Computed values

Crystal & Method & Remark & Work of separation [J/m²] \\
\hline
Pm-3m TmTl(100) on P63/mmc YSF(10-10) & r2SCAN+rVV10 & this method failed a lab check: work of separation & 1.49 \\